RPBE//rev-vdW-DF2 predicts that the reaction CH2OH* → CH2* + OH* on Al-terminated D023-ZrAl3(110) (remark: not checked against measurements) has an energy change of the surface reaction, each species adsorbed on its own of -1.81 eV.
PBE0-D3(BJ) on r2SCAN+rVV10 geometries gives the reaction Zn-O + HBr → Zn-Br + H-O of one molecule with one Zn-O bond in non-crystalline InGaZnO₄ (at one 2.01 Å bond picked as typical, with the attacked Zn bonded to 4 O, and the leaving O to 2 Zn and 2 In at angles of 107°, 118° and 127° to the bond) (remark: the same calculation in r2SCAN+rVV10 missed its lab check on reaction energies; a learned potential made the glass; other bonds change too; the search is unsure in glasses with a metal; the molecule falls apart with no barrier) a product-state energy with the free molecule plus empty glass as the zero of energy (negative = more stable) of 0.89 eV.